| Formula | System | Theory | Remark | Result |
|---|---|---|---|---|
| bare W(110) slab | Mo atom (bonded to 6 F) of intact adsorbed MoF6, coverage 0.88 per nm² | r2SCAN+rVV10 | partly dissociated, with a bond stretched by over 18%; at best metastable, as a reacted form is lower | min. Mo-F bond distance 1.85 Å; d_max(Mo–F) 2.28 Å; vertical position with respect to the top non-H surface atom prior to adsorption 2.7 Å |
| antipolar orthorhombic (Pbca) HfO2 with Al on 6.25% of the cation sites and compensating vacancies on 1.56% of the O sites | clamped to the polar phase's (001) plane at +1% biaxial strain, in its own lowest orientation, one quasi-random Hf30Al2O63 cell | HSE06 on r2SCAN+rVV10 geometries | not checked against measurements | HOMO energy relative to the polar Pca2_1 film, anion-aligned 0.06 eV; CBO with respect to the polar Pca21 film, aligned at the anions 0.08 eV |
| the gas-phase reaction MnCp(CO)3 → MnCp(CO)2 + CO | - | a collision-limit estimate on PBE0-D3(BJ) | not checked against measurements; a ground state's spin is unsure | upper-bound log10 k(p→∞) at 200 °C, with k in s⁻¹ -3.4; upper-bound log10 k(p→∞) at 300 °C, with k in s⁻¹ 0.5; upper-bound log10 k(p→∞) at 400 °C, with k in s⁻¹ 3.2 |
| N(CH3)2/NiSi(111), Ni/Si-terminated surface | 1.16 nm² cell | rev-vdW-DF2 | - | surface work function at 3.5 adsorbates/nm² 3.69 eV; layer-averaged Bader charge of the adsorbates at a surface density of 3.5 nm⁻² -0.74 e; surface work function at 4.3 adsorbates/nm² 3.61 eV; layer-averaged Bader charge of the adsorbates at a surface density of 4.3 nm⁻² -0.74 e; surface work function at 5.2 adsorbates/nm² 3.44 eV; layer-averaged Bader charge of the adsorbates at a surface density of 5.2 nm⁻² -0.74 e |
| gas-phase reaction SiI3OCH(CH2N(CH3)2)(CH3) → SiIOCH(CH2N(CH3)2)(CH3) + I2 | - | ωB97M-V//PBE0-D3(BJ) | not checked against measurements | molar reaction enthalpy at 298 K 208.2 kJ mol⁻¹ |
| reaction Rh(C2H4)2Cp(g) + 15/2 H2(g) → Rh(s) + 2 C2H4(g) + 5 CH4(g) | - | ωB97M-V with measured sublimation enthalpies | this method missed its lab check | reaction enthalpy ΔH at T = 298 K -5.77 eV |
| the aqueous equilibrium [NbOF2(OH)2(H2O)]⁻ ⇌ [NbOF2(OH)3]²⁻ + H⁺ | - | PBE0-D3(BJ)/SMD//B3LYP-D4 with 12 explicit outer waters | the same calculation in ωB97M-V/SMD missed its lab check; the method's mean absolute error on like measurements is 2.2 log units | acid dissociation constant (pKa) at 25 °C 7.3 |
| N_O in amorphous In-Zn oxide (In:Zn = 2:1) | mean over 4 sites with 4 In around the replaced O | HSE06 hybrid DFT | a learned potential made the glass; not checked against measurements, and a related check on crystals missed | V_O filling energy per ½N2 (charge +2 vacant, -1 occupied, ε_F at the CBM, negative if energy is released) 2.50 eV |
| a-In–Ga–Zn–O with cation ratio In:Ga:Zn = 1:3:2 | O vacancy holding one H (charge 0; as H on metal; the missing O was bonded to 1 In and 2 Ga; nearest metals Ga at 1.6 Å, Ga at 1.9 Å, In at 2.5 Å, Zn at 3.3 Å and In at 3.5 Å) | HSE06 hybrid DFT | not checked against measurements; a learned potential made the glass; it may ionize in a larger cell | energy of charge state q minus the mean energy of states q−1 and q+1 (q is never stable when positive) 0.87 eV |
| the reaction MoBr4* + SiH3* → MoBr3* + SiH3Br* on Si-terminated tetragonal MoSi2(112) | - | harmonic transition-state theory on optB88-vdW//rev-vdW-DF2 | the same calculation in rev-vdW-DF2 missed its lab check on barriers; only an estimate, as no saddle converged | log10 of the forward rate constant in s⁻¹ at 200 °C, per site at unit coverages 6.2; log10 of the forward rate constant in s⁻¹ at 300 °C, per site at unit coverages 7.0; log10 of the forward rate constant in s⁻¹ at 400 °C, per site at unit coverages 7.6; common logarithm of the rate constant of the back reaction in s⁻¹ per site, at 300 °C and unit coverages 1.2 |
| amorphous InGaZnO4 | O atom (of a hydroxyl; neighbours Zn at 1.92 Å (which has 3 O), Zn at 2.15 Å (5 O), In at 2.18 Å (7 O); H at 0.989 Å; 0.99 Å from the defect) at interstitial H (charge -1; as a hydroxyl; nearest metals Zn at 2.5 Å, Zn at 2.6 Å, In at 2.6 Å, In at 2.8 Å and Ga at 2.9 Å) | HSE06 on r2SCAN geometries | such values missed their lab check; a learned potential made the glass; metals trap two of the electrons, and in HSE06 such forms are almost never as stable as charge +1; includes a lasting rearrangement of the glass; the sign means little, as η is near 1 | C_Q(¹⁷O) 5.30 MHz; η (EFG) 0.80 |
| In on Al's site near the interface of amorphous Al2O3 on amorphous InGaZnO4 | 0.2 Å into the amorphous InGaZnO4 from interface 1, at a site bonded to 5 O | HSE06 hybrid DFT | one site in one model; this method missed its lab check; includes rebonding | mass-weighted distortion ΔQ (+2/0) 11.8 amu^½ Å |
| the product complex of the gas-phase ligand exchange SiHCl3 + Al(N(CH3)2)3 → SiCl3N(CH3)2 + AlH(N(CH3)2)2 | singlet | PW6B95-D3(BJ)//ωB97X-D3(BJ) | not checked against measurements | H(298 K) − ΣH(free reactants, 298 K) -57.2 kJ mol⁻¹ |
| fluorinated α-Al2O3(0001), with 15.3 F per nm² | ligand transfer F* + AlCl(CH3)2 → Cl* + AlF(CH3)2, which hands Cl to a top Al atom (originally bonded to 3 O and 3 F), 1.37 nm² cell | HSE06-D3(BJ)//r2SCAN+rVV10 | not checked against measurements; a surface atom is also pulled from its site; the product has a lower form | energy change of reaction, separated reactants to products after desorption 2.55 eV; desorption energy (E_des) of the gas-phase product 1.88 eV |
| pristine RuAl(110) | Si atom (in H4NSi3; bonded to H and N, and to 2 Ru and 2 Al of the surface) of reacted trisilylamine (split into H4NSi3 (on Al and Ru) and 5 × H (on Ru)), coverage 1.00 per nm² | r2SCAN+rVV10 | other products may be lower | vertical position with respect to the top non-H surface atom prior to adsorption 1.8 Å |
| a-In–Ga–Zn–O with cation ratio In:Ga:Zn = 2:2:1 | O atom (of a hydroxyl; neighbours Ga at 1.87 Å (which has 4 O), In at 2.21 Å (5 O); H at 0.978 Å; 0.98 Å from the defect) at interstitial H (charge -1; as a hydroxyl; nearest metals Ga at 2.5 Å, In at 2.7 Å, Ga at 3.2 Å, In at 3.2 Å and Ga at 3.5 Å) | HSE06 on r2SCAN geometries | such values missed their lab check; a learned potential made the glass; it may ionize in a larger cell; metals trap two of the electrons, and in HSE06 such forms are almost never as stable as charge +1; includes a lasting rearrangement of the glass; the sign means little, as η is near 1 | C_Q(¹⁷O) -6.03 MHz; η (EFG) 0.93 |
| α-quartz SiO2(0001) with 9.7 geminal silanols per nm² | etch step (*O)Si(OH)3 + H2O(g) → *OH + Si(OH)4(g) (H2O breaking the last Si-O back bond; once the site has reacted with 1 H2O), 1.44 nm² cell | RPBE//r2SCAN+rVV10 | not checked against measurements | E_ads of the reactant (negative if bound) -0.29 eV; ΣE(isolated products) − ΣE(isolated reactants) 0.12 eV; ΔE on going from isolated reactants to isolated products at the preferred site among those tested -0.14 eV; energy change on forming the adsorbed products from the separated reactants -0.26 eV |
| V_O with 2 N substituting for 2 adjacent O, near the amorphous HfO2/amorphous In2O3 interface | 0.0 Å into the amorphous HfO2 from interface 1 | TASK | one site in one model; the defect moves or rebonds away from this site; includes a wider rearrangement of the stack; the same calculation in HSE06 missed its lab check | defect level (+3/+2) above E_V of a-In2O3 1.65 eV; defect level (+2/0) above E_V of a-In2O3 1.65 eV |
| sinoite (Si2N2O) | B-vacancy pair (B_{Si}–V_{O}), charge -1, atom: Si with 3 N at 1.84 to 1.86 Å, 1.3 Å from the defect | r2SCAN ΔSCF | such values missed their lab check; the frozen core may make Si's shifts 10 to 20% too large | ΔBE(Si 2p) vs. defect-free bulk -2.76 eV; initial-state component of the silicon 2p XPS chemical shift, referenced to the defect-free host -2.31 eV; core-hole screening component of the silicon 2p XPS chemical shift vs. the defect-free crystal -0.45 eV |
| the reaction C2H6* → C2H5* + H* on Mo(321) | - | harmonic transition-state theory on rev-vdW-DF2 | this method missed its lab check on barriers | base-10 logarithm of the forward reaction rate constant in s⁻¹ at 200 °C 8.2; base-10 logarithm of the forward reaction rate constant in s⁻¹ at 300 °C 8.8; base-10 logarithm of the forward reaction rate constant in s⁻¹ at 400 °C 9.2; common logarithm of the rate constant of the back reaction in s⁻¹ per site, at 300 °C and unit coverages 0.9; log10 of the reactive sticking probability at 300 °C -2.8 |
| clean (101)-oriented anatase-type TiO2 surface | surface Ti atom (bonded to 5 O, and to N of the adsorbate; 0.5 Å below the adsorbate-free surface's top heavy atom) beside the adsorbed product of the step Hf(NMe2)4 → Hf(NMe2)3* + NMe2*, coverage 0.86 per nm² | r2SCAN on r2SCAN+rVV10 geometries | the product may have lower forms | Bader atomic charge q(Ti) in the electronic ground state 2.26 e |
| the reaction SiI2CH3* → CH3* + SiI2* on Si-terminated C49-TiSi2(021) (axes a < c < b) | - | r2SCAN+rVV10//rev-vdW-DF2 | the same calculation in rev-vdW-DF2 missed its lab check; further bonds break past the saddle | barrier height from the adsorbed reactant to the transition state 1.60 eV |
| the aqueous cleavage of the Si-Sn bond of SiH3-SnH3 (a cluster model of SiGeSn) by HF2⁻ | 3 further explicit waters, etchant at 1 mol/L, associative path | r2SCAN-D4/SMD//B3LYP-D4 | this method missed its lab check; the change with temperature is unreliable | log10(k_Eyring/s⁻¹) per bond at 80 °C with 1 mol/L etchant 3.4 |
| polar Pca2₁ HfO2 containing Sr on 3.12% of cation sites together with compensating O-site vacancies on 1.56% of O sites | stress-free, one quasi-random Hf31SrO63 cell | DFT-LDA | not checked against measurements | cell length a 5.193 Å; unit-cell dimension along the b axis 4.982 Å; lattice constant c 5.020 Å |